Calculated properties

With PBEsol, we obtain for a V_{N}⁰ center (site 2 of 4) in GeSi2N4 [#9] (28-atom host supercell) a net spin magnetisation per cell of 1 μB and a maximum spin magnetic moment on a single atom of 0.223 μB.
With mBJ, we obtain for a neutral Hf vacancy (site 2 of 2) in Hf3SnO8 [Immm] (24-atom cell) (remark: doubtful) a net spin magnetisation per cell of 2 μB.
With PBE, we obtain for a B_{Ge} center (site 2 of 2) in GeO2 [#65] (25% B-doped, under +0.75% (110) epitaxial strain) (remark: doubtful: the moment doesn't fit the electron count, so bands are partly filled on this k-mesh) a net spin magnetisation per cell of 0.879 μB and a maximum spin magnetic moment on a single atom of 0.299 μB.
With PBEsol, we obtain for an Y_{i}⁰ center in LuYCl6 [#174] (24-atom host supercell) (remark: doubtful: it relaxed to a cell whose proportions differ from the given one's by over 8%) a net spin magnetisation per cell of 1.519 μB and a maximum spin magnetic moment on a single atom of 0.595 μB.
With LDA, we obtain for a V_{Na}⁰ center (site 2 of 2) in NaO [#189] (36-atom host supercell) (remark: doubtful: the moment doesn't fit the electron count, so bands are partly filled on this k-mesh) a net spin magnetisation per cell of 0.884 μB and a maximum spin magnetic moment on a single atom of 0.072 μB.
Calculations on Sb substituting for Sn (site 3 of 4) in Sn2SSe3 [P2/m] (12.5% Sb) with PBE+D3(BJ) (remark: doubtful) yield a net spin magnetisation per cell of 0.334 μB and a maximum spin magnetic moment on a single atom of 0.043 μB.
Calculations on a C_{N} center (site 4 of 4) in InB5N6 [#8] (5.56% C-doped) with LAK yield a net spin magnetisation per cell of 1 μB and a maximum spin magnetic moment on a single atom of 0.351 μB.
With rev-vdW-DF2, we obtain for N substituting for O (4-fold site) in Ba2ZrPbO6 [I4/m] (16.7% N) a net spin magnetisation per cell of 1 μB and a maximum spin magnetic moment on a single atom of 0.547 μB.
Calculations on a V_{Hf}⁰ center in ferroelectric orthorhombic HfO2 (24-atom host supercell) with PBE (remark: doubtful: the moment doesn't fit the electron count, so bands are partly filled on this k-mesh) yield a net spin magnetisation per cell of 2.701 μB and a maximum spin magnetic moment on a single atom of 0.495 μB.
Calculations on a H_{i}⁰ center in hexagonal diamond (C) (72-atom host supercell) with SCC-DFTB (tight binding) yield a net spin magnetisation per cell of 1 μB and a maximum spin magnetic moment on a single atom of 0.498 μB.
Calculations on a Mo_{Ta} center in orthorhombic TaLaO4 (substitution level 1/4) with r²SCAN yield a net spin magnetisation per cell of 1 μB and a maximum spin magnetic moment on a single atom of 0.425 μB.
Calculations on a Hg_{Ga} center in GaCrS2Br2 [#25] (16.7% Hg-doped) with LDA yield a net spin magnetisation per cell of 17 μB and a maximum spin magnetic moment on a single atom of 3.128 μB.